Simulation summary

O vacancy in low-density a-InGaZnO4 (density 4.75 g/cm³) (averaged across sites) was studied in DFT-HSE06 (remark: a learned potential made the glass; not checked against measurements), where its E_m,min for one vacancy hop, q = +2 equals 0.68 eV.